1. Zn$_4$CoGaO$_7$ (P6$_3$/mmc, #194): r²SCAN magnetic moment 0.31 μ_B/atom
2. VHfCN (P4/mmm, #123), biaxially strained by -2% in the (001) plane: PBE (remark: doubtful) magnetic moment 0.05 μ_B/atom